According to HSEsol, the hafnium–lithium complex (HfIn–LiZn) in ZnGaInO$_4$ (P2/m) (ordered cations, ground-state configuration in each charge state) (remark: the supercell may bias an open shell's anisotropy; not checked against measurements) has a slope of defect formation energy vs. (001) biaxial tensile strain, charge state +1, Fermi level at VBM of 29 meV/% and a ∂E$_{form}$/∂ε for [100] uniaxial loading with free lateral relaxation, tensile strain positive, charge +1, Fermi energy at the VBM of -7 meV/%.
At the HSE06 (partly with r²SCAN force constants) + T-matrix and Boltzmann transport level, a cobalt dopant on a magnesium site (CoMg) in MgO (net charge +1 per defect, number density 1 x 10^20/cm^3, scattering by free charge carriers excluded) (remark: the same calculation in r2SCAN missed its lab check on dopants that give free carriers) shows a mode-averaged phonon scattering rate at 2 THz due solely to defect-induced mass disorder of 0.22 ns⁻¹, a mode-averaged phonon scattering rate at 3 THz due solely to defect-induced mass disorder of 1.5 ns⁻¹, a mode-averaged phonon scattering rate at 4 THz due solely to defect-induced mass disorder of 8.2 ns⁻¹, a mode-averaged phonon scattering rate at 6 THz due solely to defect-induced mass disorder of 150 ns⁻¹, a mode-averaged phonon scattering rate at 8 THz due solely to defect-induced mass disorder of 40 ns⁻¹ and a mode-averaged phonon scattering rate at 12 THz due solely to defect-induced mass disorder of 18 ns⁻¹.
At the harmonic transition-state theory on RPBE//rev-vdW-DF2 level, the breakup of surface-bound C$_2$H$_5$ into an adsorbed CH$_3$CH fragment and one hydrogen adatom on the scandium/silicon-terminated (010) face of ScSi (c the shortest axis, b the longest) shows a decadic logarithm of the forward rate coefficient in s⁻¹ at 200 °C of -3.3, a decadic logarithm of the forward rate coefficient in s⁻¹ at 300 °C of -0.4, a decadic logarithm of the forward rate coefficient in s⁻¹ at 400 °C of 1.6 and a log₁₀(k_−1/s⁻¹), reverse step, per site with θ = 1 for each reacting adsorbate, T = 300 °C of 5.6.
According to r²SCAN molecular dynamics, the recoil ejection of CH3 from the surface of α-cristobalite SiO2(101) with 2.4 OSiMe3 and 2.4 OH per nm² (CH$_3$ with 1 C-Si bond to the surface given a translational kick straight out along the normal, its C starting 1.00 Å under the highest atom, in a 1.63 nm² cell at 0 K) (remark: not checked against measurements; the threshold for a recoil of one of its atoms alone could be quite different) has an E$_{th}$ for recoil ejection of 4.87 eV and a recoil threshold energy normalised by the frozen-atom removal energy of 1.14.
According to B2GP-PLYP-D3(BJ)//ωB97X-D3(BJ), the gas-phase ion-pair formation e⁻ + HfCp(NH2)3 → Hf(NH2)3⁺ + Cp⁻ + e⁻ (remark: not checked against measurements) has a 0 K thermochemical threshold energy of 8.44 eV.
At the PBEsol on HSE06 geometries level, Sb on N's site in wurtzite GaN (P63mc) (charge +2, spin 1, about C1 symmetry, nucleus: Ga with 3 N at 1.91 Å and 1 Sb at 2.55 Å, 2.55 Å from the atom with the most spin) (remark: the ground state is unsure) shows a ⁶⁹Ga quadrupole coupling constant of 53.4 MHz and an atomic spin population (Voronoi partitioning) of 0.070 electrons.
At the PBE0-D3(BJ)//ωB97X-D3(BJ) level, gaseous SiHMeCl (name: chlorohydrido(methyl)silicon) (remark: not checked against measurements) shows a vertical ionisation energy (VIE) of 8.35 eV, an adiabatic ionisation energy of 7.31 eV, an electron affinity (vertical) of 0.77 eV and a VDE (anion) of 2.16 eV.
At the B2GP-PLYP-D3(BJ)//ωB97X-D3(BJ) level, the gas-phase dissociative electron attachment e⁻ + GeEtCl3 → GeCl3 + C2H5⁻ (remark: not checked against measurements) shows a 0 K thermochemical threshold energy of 3.60 eV.
According to scalar-relativistic r²SCAN, the isolated neutral Tc–Tc diatomic system (lowest-energy state found, ratio of the interatomic potential to the unscreened nuclear repulsion) (remark: not checked against measurements; r2SCAN's free Tc atom has a configuration that isn't the lowest in CCSD(T)) has a ratio of the interatomic potential to the unscreened nuclear Coulomb repulsion at 1 Å of 0.00669, a ratio of the interatomic potential to the unscreened nuclear Coulomb repulsion at 1.1 Å of 0.00433, a ratio of the interatomic potential to the unscreened nuclear Coulomb repulsion at 1.2 Å of 0.00274, a ratio of the interatomic potential to the unscreened nuclear Coulomb repulsion at 1.3 Å of 0.00165, a ratio of the interatomic potential to the unscreened nuclear Coulomb repulsion at 1.4 Å of 0.000916 and a ratio of the interatomic potential to the unscreened nuclear Coulomb repulsion at 1.5 Å of 0.000427.
At the r²SCAN ΔSCF on r²SCAN+rVV10 geometries level, an O atom (bonded to C, and to Cu of the surface) of intact adsorbed EtCOOH on bare Cu(111) (coverage 1.14 per nm²) (remark: not checked against measurements) shows a core-level O 1s binding-energy shift (relative to O bonded to C in gaseous EtCOOH, after adding the adsorbate-free surface's work function) of -0.98 eV, an initial-state part of the O 1s shift (relative to O bonded to C in gaseous EtCOOH, after adding the adsorbate-free surface's work function) of 1.88 eV and a final-state (screening) part of the O 1s shift (relative to O bonded to C in gaseous EtCOOH, after adding the adsorbate-free surface's work function) of -2.86 eV.
At the PBEsol level, TaLiO$_3$ (R3c) (LiNbO$_3$-type, uniaxial compression along [10-10], other stress components relaxed) shows a σ$_{true}$ (compression positive) at compressive strain ε = 12% of 28.3 GPa, a σ$_{true}$ (compression positive) at compressive strain ε = 14% of 33.8 GPa and a σ$_{true}$ (compression positive) at compressive strain ε = 16% of 39.3 GPa.
At the transition-state theory on r²SCAN+rVV10 level, the reaction Hf(MeCp)2Me(OMe) → Hf(MeCp)2(OMe)* + Me* (Hf(MeCp)2Me(OMe) = methoxo(methyl)bis(methylcyclopentadienyl)hafnium) at a full inhibitor layer of (dimethylamino)trimethylsilane (bound by SiMe3(NMe2) → SiC5H14N* + ½ H2; 1.9 per nm²) on clean Ru(0001) surface (1.57 nm² surface unit cell, gas-phase pressure of 10 Pa) (remark: not checked against measurements; from a constrained structure, not a true saddle; the inhibitors move aside, over an unknown barrier; the top may be a constrained point on the way into the layer; with estimated vibrations) shows a log10 of the prefactor of the reaction from the adsorbed state in s⁻¹ at 250 °C of 10.4 and a log10 of the first-order rate constant for reaction of the adsorbed species, in s⁻¹, at 250 °C of -0.1.